First-principles data

Formula, Symmetry, System, Method, Remark, Result
B2 RuAl, Pm-3m, "Mn substituting for Al, 1 in 16", TM, -, substitution energy 0.88 eV
PbSn5Se2S4, No. 5, -, r2SCAN, -, formation energy -0.44 eV per atom
La9In3N2, P-3m1, "Pb substituting for In (site 2 of 2), 1 in 6", HSE06, -, density of states within about 0.4 eV of the Fermi level 0.613 states/eV per atom
ordered In0.8Al0.2P, No. 119, -, HSE06, -, formation energy -0.39 eV per atom
Au6AgSn8, No. 148, -, PBEsol, -, formation energy -0.11 eV per atom
Mn2Co2Ni5, No. 12, -, LAK, doubtful: it includes the strain energy of another functional's geometry, formation energy -0.10 eV per atom
LaTi2Ga4, I4/mmm, "(101) surface, 12.7 Å film", r2SCAN, -, mean distance to the nearest neighbour 2.687 Å; distance between the film's outermost nuclei 10.91 Å; shortest distance between two atoms 2.545 Å
Cu3Au-type Ni3Sn, -, "Hf on the Sn site, substituted fraction x = 1/8", SCAN+rVV10, doubtful: it includes the strain energy of another functional's geometry, substitution energy -1.48 eV
niobium tetratelluride, No. 15, "Rh on the Nb site, substituted fraction x = 1/6", AM05, doubtful: it includes the strain energy of another functional's geometry, substitution energy 2.26 eV
Ba2OHI, No. 12, -, r2SCAN+D3(BJ)-ATM, -, hole mass (harmonic mean over directions) 2.283 m_e
Y2InP(11-20) slab, No. 166, slab thickness = 5.8 Å, r2SCAN, -, work function 3.17 eV
2H-niobium(IV) sulfide, No. 194, "Bi on the S site, substituted fraction x = 1/16", PBEsol+DMFT, -, largest lasting moment of a d shell in the paramagnet 0.177 μB; largest instantaneous moment of a d shell 1.706 μB
CsCl-type ruthenium monosilicide, -, "Ti on the Si site, substituted fraction x = 1/16", MS-B86bl, doubtful: it includes the strain energy of another functional's geometry, substitution energy -0.72 eV
La2AsTe, No. 166, "neutral Te antisite on the As site, 28-atom simulation cell", r2SCAN, -, mean outward shift of the defect site's first shell of neighbours 0.145 Å; largest shift of a host atom 0.150 Å
Ca2PdCuP2, No. 187, "Pt on the Pd site, substituted fraction x = 1/4", MS-PBEl, doubtful: it includes the strain energy of another functional's geometry, substitution energy -0.24 eV
CaCu3Si2Ge2O12, No. 12, -, MACE-MPA-0 (machine-learned potential), -, bulk modulus 216 GPa